r2SCAN meta-GGA gives the (0001) surface plane of Ca$_3$InN$_3$ (space group P6$_3$/m) (slab thickness = 12.5 Å) an electron affinity (EA) of 3.02 eV. HSE06 hybrid DFT gives the (11$\bar{2}$0) surface plane of ordered Mg$_{0.25}$Cd$_{0.5}$Zn$_{0.25}$S (space group R3m) (slab thickness = 6.0 Å) an electron affinity (EA) of 3.42 eV.